Simulation summary

With rev-vdW-DF2, we obtain for NH2_ad on the ruthenium (0001) facet already bearing Cp ligands at a surface density of 1.3 nm⁻² (periodic surface cell of 1.59 square nanometres) (remark: this method missed its lab check on clean surfaces) an E_f (vs. NH3(g), H2(g)) of -0.70 eV. Calculations on Rh(CF3C(O)CC(CF3)O)(CO)2 adsorbed on Rh(111) with optB88-vdW//rev-vdW-DF2 (remark: the same calculation in rev-vdW-DF2 missed its lab check) yield an E_f [Rh(s)/CH4(g)/H2O(g)/HF(g)/H2(g) references] of 11.03 eV. Calculations on Al(CH3)Cp adsorbed on Al/Sc-terminated Al3Sc(111) with rev-vdW-DF2 (remark: this method missed its lab check) yield a formation energy relative to Al(s), CH4(g) and H2(g) of 5.33 eV. Calculations on an interstitial N2 molecule in amorphous In-Ga-Zn oxide (In:Ga:Zn = 3:1:2) (at a site beside a void where it rests at charge 0 as an N2 molecule, with N bonded to no metal, and N bonded to no metal, Fermi level at the conduction band minimum, against N2 gas) with hybrid DFT (HSE06) (remark: a learned potential made the glass; not checked against measurements; without dispersion; one site in one model) yield a formation energy in charge state 0 of 0.19 eV.